Computed values

## initially clean buckled-dimer Si(100)-p(2×2) with 10.2 Cl atoms added per nm², one impact of a neutral 25 eV Ar atom, target at 0 K, bombarded at normal incidence, line of incidence 1.95 Å from Cl (1.1 Å below the surface) and 1.75 Å from Si (4.3 Å below), depth zero at the highest host atom, negative on the vacuum side
r²SCAN molecular dynamics results
remark: one trajectory, not a mean
total kinetic energy of the slab atoms after 1.2 fs: 0.00 eV
total kinetic energy of the slab atoms after 7.1 fs: 0.00 eV
total kinetic energy of the slab atoms after 13 fs: 0.00 eV
total kinetic energy of the slab atoms after 19.1 fs: 0.08 eV
total kinetic energy of the slab atoms after 25.5 fs: 0.74 eV
total kinetic energy of the slab atoms after 32.4 fs: 2.33 eV

## the 180° domain wall on (100) in polar orthorhombic (Pca21) HfO2, with the tetragonal pattern kept and the polar layers in register, at -1% biaxial strain across the polar axis
r²SCAN+rVV10 results
mean bond length d<sub>av</sub> of Hf away from the domain wall: 2.134 Å
mean bond length d<sub>av</sub> of Hf in the domain-wall layer: 2.128 Å
mean Hf bond length at the transition state for domain-wall motion: 2.137 Å

## cubic Mo (space group Im-3m), (9 9 -2) surface, off-cut from (110), not reconstructed
r²SCAN+rVV10 on rescaled PBEsol geometries results
remark: not checked against measurements
work function Φ: 4.47 eV

## adsorbate-free, SrO-terminated (001) slab of tetragonal SrTiO<sub>3</sub>, etch step Br2(g) → Br (on 1 O and 2 Sr) + Br (on 2 Sr) (Br2 breaking its Br-Br bond), in-plane supercell area: 1.21 nm2
ωB97M-V//r²SCAN+rVV10 results
remark: not checked against measurements
energy barrier from the start of the reaction path: -0.07 eV
apparent activation barrier relative to the separated reactants: -1.55 eV
E<sub>b</sub>,rev: 0.28 eV
overall activation barrier (maximum energy increase from any state to a subsequent one): 0.00 eV

## alpha-cristobalite SiO<sub>2</sub>(101) with 4.9 surface Si-H sites/nm², HfCl4 adsorbed, 1.63 nm² supercell, gas pressure 10 Pa
transition-state theory on optB88-vdW//r²SCAN+rVV10 results
remark: not checked against measurements
log10 θ<sub>mol</sub>,eq (fractional, non-reactive) at 250 °C: -8.2

## InGaZnO4 (space group P2/m), Au on Ga's site, with its cations ordered, net spin 1 μB at charge +1 and 0 μB at charge 0
r2SCAN meta-GGA results
remark: such energies were too low in their lab check
vertical transition energy for radiative electron capture, initial charge state +1: 1.05 eV
vertical absorption energy for exciting a valence band electron to the defect at charge +1: 0.74 eV

## monoclinic (P21/c) Hf0.5Zr0.5O2 with Sm on 18.8% of the cation sites and compensating vacancies on 4.69% of the O sites, stress-free, one quasi-random Hf13Zr13Sm6O61 cell
HSE06 on r²SCAN+rVV10 geometries results
remark: not checked against measurements; 4f levels left out
calculated energy gap (counting any defect levels): 5.28 eV

## bare W(110) slab, reaction Mo(cht)(CO)3 → C10H7MoO3* + H* (by C-H scission; Mo(cht)(CO)3 = tricarbonyl(cycloheptatriene)molybdenum), 1.13 nm² periodic slab model
r²SCAN+rVV10 results
atoms-in-molecules (AIM) charge of the reacting C atom at the transition state: -0.41 e
atoms-in-molecules (AIM) charge of the reacting H atom at the transition state: -0.14 e

## a bilayer of WSSe (S-W-Se from the bottom) on MoSSe (Se-Mo-S from the bottom) in AbA BcB stacking, sites lettered from the bottom, anions in capitals, strained to a common lattice
optB86b-vdW results
remark: not checked against measurements
out-of-plane potential difference (top minus bottom, in vacuum): -52.7 mV
ω<sub>shear</sub> (rigid layers): 17.9 cm^-1
interlayer breathing mode of rigid layers: 30.2 cm^-1

## interstitial O in amorphous In-Ga-Zn oxide (In:Ga:Zn = 2:3:1), at a site where it rests at charge 0 as a peroxide ion, with O bonded to Ga at 1.91 Å, In at 2.13 Å, and O bonded to Zn at 2.05 Å, In at 2.25 Å, In at 2.62 Å
HSE06 hybrid DFT results
remark: a learned potential made the glass; not checked against measurements, and a related check on crystals missed; a single hole may be bound too weakly; one site in one model
(-1/0) defect level below the bottom of the conduction band: 0.72 eV
(-2/-1) defect level below the bottom of the conduction band: 1.38 eV
(-1/0) defect level above the top of the valence band: 1.80 eV
(-2/-1) defect level above the top of the valence band: 1.14 eV

## gas-phase reaction AlH2(dmap) → AlH2 + dmap, dmap: 1-dimethylamino-2-propoxide
ωB97M(2)//PBE0-D3(BJ) results
remark: not checked against measurements
ΔH_298K of reaction: 585.1 kJ/mol

## an isolated pair of neutral C and Ne atoms, lowest electronic state found, relative to the separate atoms
scalar-relativistic CCSD(T) results
remark: not checked against measurements
interaction potential at an internuclear distance of 0.07 Å: 7916.9 eV
interaction potential at an internuclear distance of 0.1 Å: 4736.2 eV
interaction potential at an internuclear distance of 0.125 Å: 3329.8 eV
interaction potential at an internuclear distance of 0.15 Å: 2445.2 eV
interaction potential at an internuclear distance of 0.2 Å: 1451.1 eV
interaction potential at an internuclear distance of 0.25 Å: 953.0 eV

## oxygen-vacancy–hydrogen complex near the interface of an amorphous HfO<sub>2</sub> film on amorphous In<sub>2</sub>O<sub>3</sub>, 6.5 Å deep in a-In<sub>2</sub>O<sub>3</sub>, measured from interface 1
r2SCAN meta-GGA results
remark: one site in one model; one charge is only metastable; the glass itself may hold the carrier; the passivant doesn't stay bonded at the defect; a nearby site is lower; a lower state of another sort isn't counted; its depth differs with its charge; the same calculation in HSE06 missed its lab check
trap energy E<sub>T</sub> − E<sub>V</sub> for the +3/+1 transition, with respect to the a-In<sub>2</sub>O<sub>3</sub> valence band: 1.88 eV

## HCN adsorbed on hydroxylated α-Al2O3(0001), with 15.3 bridging OH per nm², coverage 0.73 per nm², intact
r²SCAN+rVV10 results
shortest nonbonded H···O distance between adsorbate H and surface O: 1.81 Å
largest C-H bond length change, adsorbed minus free molecule: 0.032 Å
largest C-N bond length change, adsorbed minus free molecule: 0.003 Å

## RuOF* dissociation to RuO* + F* at the (0001) surface of ruthenium
RPBE//rev-vdW-DF2 results
remark: this method puts whole depositions too far uphill
reaction energy with each species adsorbed separately: 0.38 eV

## pair of neutral Mg and Ni atoms in vacuum, for the lowest state found, signed by the polarity of the nickel end
scalar-relativistic r²SCAN results
electric dipole moment at an internuclear distance of 0.45 Å: 0.64 D
electric dipole moment at an internuclear distance of 0.5 Å: 0.77 D
electric dipole moment at an internuclear distance of 0.6 Å: 1.20 D
electric dipole moment at an internuclear distance of 0.7 Å: 2.29 D
electric dipole moment at an internuclear distance of 0.8 Å: 3.93 D
electric dipole moment at an internuclear distance of 0.9 Å: 2.42 D

## gaseous HfCl3(OH), name: trichloro(hydroxo)hafnium
ωB97M-V//ωB97X-D3(BJ) results
Hf(5d) character of the attached electron's orbital at the anion's equilibrium geometry: 58 %
Hf(6s) character of the attached electron's orbital at the anion's equilibrium geometry: 26 %
Cl(3p) character of the attached electron's orbital at the anion's equilibrium geometry: 7 %
excess-electron MO fraction outside the free atoms' occupied AO shells (optimized anion): 8 %
excess-electron orbital RMS radius (optimised anion): 1.8 Å

## t-phase ZrO<sub>2</sub> (space group P42/nmc) with 12.5 cation% Sc and 12.5 cation% Ta, no applied stress, one SQS realization with cell contents Zr<sub>24</sub>Sc<sub>4</sub>Ta<sub>4</sub>O<sub>64</sub>
DFT (PBEsol) results
remark: not checked against measurements
direction-averaged optical permittivity: 5.57

## anatase TiO2 with 1 Mg for Ti and 2 Ta for Ti in 8 formula units, lowest arrangement found, stress-free, space group Cm
DFT-LDA results
remark: not checked against measurements
calculated energy gap: 2.13 eV

## reactant complex of the gas-phase protolysis MoOCl4 + CH3CH(CH3)OH → MoO(CH3CH(CH3)O)Cl3 + HCl, spin singlet
ωB97M-V//ωB97X-D3(BJ) results
remark: not checked against measurements
enthalpy relative to the separated reactants at 298 K: -74.8 kJ/mol

## orthorhombic RuSb (space group Pnma), single-crystalline, (101) top surface, I ∥ [010], specularity parameter p = 0 at all surfaces
r²SCAN + a Boltzmann size-effect model results
remark: not checked against measurements; its bulk resistivity comes from a calculation that missed its lab check
electrical resistivity at T = 295 K for a square cross-section interconnect line with 5 nm width: 47.2 μΩ-cm
electrical resistivity at T = 295 K for a square cross-section interconnect line with 10 nm width: 41.1 μΩ-cm
electrical resistivity at T = 295 K for a square cross-section interconnect line with 20 nm width: 38.2 μΩ-cm

## RuI(CO)<sub>4</sub>⁺ + I + 2e⁻ channel in electron ionization of gaseous RuI<sub>2</sub>(CO)<sub>4</sub>
B2GP-PLYP-D3(BJ)//ωB97X-D3(BJ) results
remark: not checked against measurements; includes a large, rough spin-orbit shift
E<sub>th</sub> (thermochemical, 0 K): 9.76 eV

## amorphous Si<sub>3</sub>N<sub>4</sub> with 4.3×10¹⁴ cm⁻² NH<sub>2</sub> and 4.3×10¹⁴ cm⁻² NH, RuO4 adsorbed on a full inhibitor layer of butylamine (bound by BuNH2 → C4H11N*; 1.7 per nm²), 1.16 nm² periodic slab model
optB88-vdW//r²SCAN+rVV10 results
remark: not checked against measurements; one patch of a glass that a learned potential made; the adsorbed precursor is ionized, so this holds only at about one per cell; the slab has a lower form
molecular adsorption energy, E(surface + molecule) − E(surface) − E(molecule): -1.34 eV

## reaction NH* + O* → OH* + N* on Si-terminated CoSi2(111) precovered with 16.1 Si per nm², periodic surface cell of 1.12 square nanometres
harmonic transition-state theory on RPBE//rev-vdW-DF2 results
remark: the surface itself rearranges
log10 of the site-normalized backward rate constant in s⁻¹ at unit coverages, 300 °C: 6.7

## bulk crystalline CuCl<sub>2</sub> (space group C2/m), etch reaction CuCl2(s) + 2 HBr(g) → CuBr2(g) + 2 HCl(g)
r²SCAN+rVV10 results
overall reaction energy per atom removed: 1.58 eV

## gas-phase reaction GaCl2(Me-amd) → GaCl(Me-amd) + Cl, Me-amd: N,N'-dimethylacetamidinato
a collision-limit estimate on ωB97M(2)//PBE0-D3(BJ) results
remark: not checked against measurements
log10 of an upper bound on the high-pressure rate constant in s⁻¹ at 200 °C: -31.7
log10 of an upper bound on the high-pressure rate constant in s⁻¹ at 300 °C: -23.2
log10 of an upper bound on the high-pressure rate constant in s⁻¹ at 400 °C: -17.2

## gas-phase NH<sub>3</sub> activation by IrH(CO)<sub>3</sub> through oxidative addition to yield IrH<sub>2</sub>(NH<sub>2</sub>)(CO)<sub>3</sub>
ωB97M-V//ωB97X-D3(BJ) results
ratio of the Eckart tunneling-corrected to the uncorrected rate constant for the highest TS at 100 °C: 5
ratio of the Eckart tunneling-corrected to the uncorrected rate constant for the highest TS at 200 °C: 2.4
ratio of the Eckart tunneling-corrected to the uncorrected rate constant for the highest TS at 300 °C: 1.8
ratio of the Eckart tunneling-corrected to the uncorrected rate constant for the highest TS at 400 °C: 1.5

## surface reaction CH<sub>2</sub>NH(a) → CHNH(a) + H(a) on the N termination of ε-TaN(10-11)
harmonic transition-state theory on optB88-vdW//rev-vdW-DF2 results
remark: the same calculation in rev-vdW-DF2 missed its lab check on barriers
log10 k<sub>fwd</sub> (s⁻¹) at 200 °C: 8.1
log10 k<sub>fwd</sub> (s⁻¹) at 300 °C: 9.0
log10 k<sub>fwd</sub> (s⁻¹) at 400 °C: 9.6
log10 of the site-normalized backward rate constant in s⁻¹ at unit coverages, 300 °C: 2.7
log10 of the reactive sticking probability at 300 °C: 0.0

## gas-phase reaction SiMe2(OMe)2 → SiMe2(OMe) + OMe
CCSD(T)//PBE0-D3(BJ) results
remark: not checked against measurements
bond dissociation enthalpy, ΔH_298: 510.4 kJ/mol

## an isolated pair of neutral Ar and Sr atoms, lowest electronic state found, relative to the separate atoms
scalar-relativistic Hartree-Fock results
remark: not checked against measurements
interaction potential at an internuclear distance of 3.25 Å: 0.347 eV
interaction potential at an internuclear distance of 3.5 Å: 0.246 eV
interaction potential at an internuclear distance of 3.75 Å: 0.172 eV
interaction potential at an internuclear distance of 4 Å: 0.118 eV

## NiSi2 (space group Fm-3m), Ni on Si's site paired with one Si vacancy
DFT (PBEsol) results
remark: the same calculation in r2SCAN missed its lab check on diffusion in compounds; which defect holds an off-stoichiometry is unsure
diffusion activation energy Q, E<sub>f</sub> + E<sub>m</sub>, stoichiometric composition at 300 °C: 3.30 eV

## the reaction CH3CHCH* → CH3CCH* + H* on Al/Ni-terminated NiAl(110)
rev-vdW-DF2 results
remark: not checked against measurements
reaction energy with each species adsorbed separately: -0.29 eV